cubic nickel (Fm3̄m), [011]-oriented step edge on the (100) face, single-layer height, without reconstruction | r2SCAN+rVV10 on rescaled PBEsol geometries (remark: this method missed its lab check) | step formation energy per length (extrapolated to an isolated step from terraces 3.7 to 13.5 Å wide): 72.7 meV/Å